DFT results

When In_Hf near the a-HfO2/a-InGaZn4O7 interface (distance to interface 1 = 2.6 Å, in a-HfO2, O coordination number 7) is calculated with DFT-HSE06 (remark: one site in one model; a metastable level; includes a wider rearrangement of the stack; this method missed its lab check; includes rebonding), the vertical charge transition level above the VBM of amorphous InGaZn4O7 (charge 0 → -1) is 3.04 eV, the E_relax after vertical transition (0 → -1) is 1.74 eV and the mass-weighted displacement ΔQ between charge states 0 and -1 is 9.4 amu^½ Å.